Relaxed structures from a DFT study of a free-standing (100) film of 4 cation layers cut from polar orthorhombic (Pca21) HfO2; polar axis c, with 2 H2O taken up on each face per 25 Å² cell

They can include metastable forms, forms that only their symmetry keeps from distorting, and reference structures, such as a clean host or a free molecule. Many lattices were held, and may come from another functional. Learned potentials proposed many of the starting structures, and made any amorphous part.

A film (8 H, 8 Hf and 20 O atoms), relaxed in r2SCAN+rVV10:
36
Lattice="5.0147 0 0 0 5.0381 0 0 0 26.7" pbc="T T F"
H 4.983 2.553 7.021
O 0.119 3.461 7.307
H 2.63 0.306 7.366
H 4.244 3.878 7.498
O 2.945 4.788 8.088
O 2.339 2.234 8.347
H 1.109 1.232 8.491
O 0.358 0.593 8.652
Hf 1.376 3.739 9.218
Hf 3.615 1.255 9.587
O 4.648 3.068 10.02
O 2.276 5.008 10.619
O 2.331 2.505 10.888
O 4.65 0.537 11.34
Hf 3.687 3.764 11.866
Hf 1.338 1.221 12.212
O 0.347 3.04 12.724
O 2.698 4.996 13.232
O 2.698 2.477 13.467
O 0.347 0.521 13.975
Hf 1.338 3.74 14.487
Hf 3.687 1.245 14.833
O 4.65 3.055 15.358
O 2.332 5.024 15.81
O 2.277 2.489 16.08
O 4.649 0.549 16.678
Hf 3.616 3.774 17.112
Hf 1.376 1.219 17.481
O 0.358 3.111 18.046
H 1.11 3.75 18.208
O 2.34 4.752 18.352
O 2.946 2.269 18.611
H 4.244 1.358 19.201
H 2.631 2.824 19.332
O 0.12 0.941 19.392
H 4.983 0.034 19.679

A film (8 H, 8 Hf and 20 O atoms), relaxed in r2SCAN+rVV10:
36
Lattice="5.0147 0 0 0 5.0381 0 0 0 27.1" pbc="T T F"
H 0.766 3.368 6.996
O 0.317 3.585 7.814
H 2.221 1.712 8.042
H 3.623 4.284 8.204
H 0.296 0.524 8.265
O 2.607 2.366 8.632
O 2.974 4.876 8.633
O 0.453 0.679 9.21
Hf 1.354 3.741 9.604
Hf 3.634 1.225 10.088
O 4.646 3.091 10.493
O 2.238 5.002 11.105
O 2.316 2.487 11.248
O 4.636 0.547 11.786
Hf 3.665 3.752 12.286
Hf 1.343 1.223 12.646
O 0.35 3.057 13.15
O 2.708 5.005 13.68
O 2.699 2.482 13.866
O 0.353 0.535 14.405
Hf 1.332 3.747 14.907
Hf 3.681 1.247 15.258
O 4.64 3.066 15.778
O 2.322 5.03 16.244
O 2.27 2.492 16.494
O 4.641 0.556 17.101
Hf 3.608 3.779 17.534
Hf 1.372 1.22 17.902
O 0.353 3.115 18.464
H 1.103 3.754 18.632
O 2.335 4.756 18.781
O 2.939 2.273 19.03
H 4.237 1.363 19.621
H 2.623 2.831 19.749
O 0.112 0.946 19.812
H 4.976 0.04 20.104
